## Nb-Ti-Ru compound NbTi2Ru3 (P4/mmm), lattice parameters set to ZrTi2Ru3 values
HSE results
computed energy gap: 0.0 eV

## PbBrI (R-3m), +2% (0001) biaxial strain
revTPSS results
computed energy gap: 2.3 eV

## TiCoGe (P63/mmc), on the lattice of MnCoGe
HISS results
computed energy gap: 0.0 eV

## Ti3NbCN3 (Pmm2)
LAK results
computed energy gap: 0.0 eV